Within rev-vdW-DF2, the band of the O-H stretch of weakly hydrogen-bonded OH bonded to Si (one mode per cell) at the reacting site before the step O-SiMe3* + InMe3 → O-InMe2* + SiMe4 (earlier: SiMe3(NMe2) binds at O-H and loses NMe2 as HNMe2) on (101) surface of α-cristobalite SiO2 with 4.9 Q³ silanols/nm² (1.6 nm² per periodic cell) is found to have a mean length of the bonds involved in the stretch of 0.976 Å.